gas-phase reaction RuCp2 + Si(OCH3)(OSiH3)3 → Ru(CH3O)Cp + Si(OSiH3)3(cyclo[CHCHCHCHCH]), second reactant: a molecular model of a methoxy group; surface modeled: silica / ωB97X-D3(BJ) / entropy change of the reaction at 298 K and 1 bar: 34.5 J/(mol K) / reaction zero-point energy change ΔE_ZPE: -4.7 kJ/mol